Simulation summary

We ran DFT (PBEsol) on InBP2 in P-4m2 and found that its ΔEf is 0.0 eV per atom.
We ran optB88-vdW on germanium monosulfide in P63/mmc (remark: doubtful: it includes the strain energy of another functional's geometry) and found that its ΔEf is -0.3 eV per atom. When GeS (Pnma) is measured, the formation enthalpy is -69 kJ/mol (298 K).
We ran DFT (PBE) on Y2CoSiGe in C2/m and found that its ΔEf is -0.8 eV per atom.
When BaFeCO2 in P4/mmm is calculated with rev-vdW-DF2, the ΔEf is -0.9 eV per atom.